{"formula": "Sn3SiC4", "sg": "P-43m", "xc": "MACE-MPA-0 (machine-learned potential)", "atomic volume [A^3/atom]": 14.8}